Calculated properties

- FrRbK₂Br₃Cl in Pm: r²SCAN average nearest-neighbor distance around Cl (CN = 6) 3.366 Å, average nearest-neighbor distance around Br (CN = 6) 3.437 Å
- Fr₃KBrCl₃ in Amm2: HSE average nearest-neighbor distance around Cl (CN = 6) 3.522 Å